Computed values

| Compound | System | Functional | Remark | Hf 4f7/2 core-level binding energy (CLBE, from the surface's pre-adsorption vacuum level, aligned to one measured peak) [eV] |
|---|---|---|---|---|
| non-crystalline HfO2 carrying 6.7 OH per nm² of surface | surface Hf atom (bonded to 6 O, and to Cl of the adsorbate; 3.3 Å below the adsorbate-free surface's top heavy atom) beside intact adsorbed GaCl3, surface coverage 0.84 nm⁻² | PBEsol ΔSCF on r²SCAN+rVV10 geometries | its lab check passed, but had no case like this; one small patch, and a learned potential made the glass; its calibration, in a metal, may not carry over; a bond of the surface opens; less sure for a transition metal in a compound | 20.47 |